palladium monotelluride (R-3m), neutral tellurium monovacancy, 28-atom cell, Te-rich growth conditions | DFT-r2SCAN (remark: doubtful: it includes the strain energy of another functional's geometry) | E$_f$: 1.27 eV
ScAgGa (P-6m2), neutral Sc vacancy, 36-atom cell, from the pure elements | DFT-r2SCAN | E$_f$: 2.45 eV
iron digermanide (P4$_2$/mnm), neutral germanium monovacancy, 24-atom cell, Ge-rich growth conditions | AM05 (remark: doubtful: it includes the strain energy of another functional's geometry) | E$_f$: 2.94 eV
InAgMg$_{14}$ (P4/mmm), neutral magnesium monovacancy (site 2 of 5), 32-atom cell, μ$_i$ = μ$_i$(pure element) | PET-OMAD-S (machine-learned potential) | E$_f$: 0.84 eV
Ti5Co6Ni (C2/m), neutral Ti-on-Co antisite (next to 5 Co, 1 Ni and 7 Ti), 24-atom cell, from the pure elements | SevenNet-0 (machine-learned potential) | E$_f$: 0.26 eV
Sr$_2$SiS$_4$ (Ama2), neutral sulfur monovacancy (5-fold site), 28-atom cell, μ$_i$ = μ$_i$(pure element) | DFT-PBEsol | E$_f$: 3.31 eV
Sn$_2$RbCsO$_3$ (R-3m), neutral rubidium monovacancy, 28-atom cell, μ$_i$ = μ$_i$(pure element) | PET-OMat-S (machine-learned potential) | E$_f$: 1.96 eV
Cs$_2$SbOF$_5$ (I4mm), neutral fluorine monovacancy (3-fold site), 36-atom cell, μ$_i$ = μ$_i$(pure element) | DFT-PBEsol | E$_f$: 4.20 eV